Compound & Space group & Case & Functional & Remark & Ionisation energy [eV] \\
\hline
LiGaSSe & Pmn21 & (100) surface, 3.9 Å film & PBEsol & - & 6.02 \\
InScN$_2$(010) slab & C2/m, no. 12 & d$_{slab}$ = 6.5 Å & PBEsol & - & 4.40 \\
SiSe$_2$(110) slab & I$\bar{4}$2d, no. 122 & d$_{slab}$ = 10.6 Å & LDA & - & 6.35 \\
Bi2Sb2SeTe4S & - & sheet & PBE0@PBE & doubtful & 6.08 \\
AlInN$_2$(11$\bar{2}$0) slab & P3m1, no. 156 & d$_{slab}$ = 5.0 Å & HSE06@PBE & - & 5.93 \\
Al$_3$PAs$_2$(11$\bar{2}$0) slab & P3m1, no. 156 & d$_{slab}$ = 7.9 Å & r2SCAN+D3(BJ) & - & 5.78 \\
ilmenite NbLiO$_3$(11$\bar{2}$0) slab & - & d$_{slab}$ = 7.8 Å & PBEsol & - & 7.03 \\
AlInPAs(11$\bar{2}$0) slab & P3m1, no. 156 & d$_{slab}$ = 4.1 Å & HSE06 & - & 6.13 \\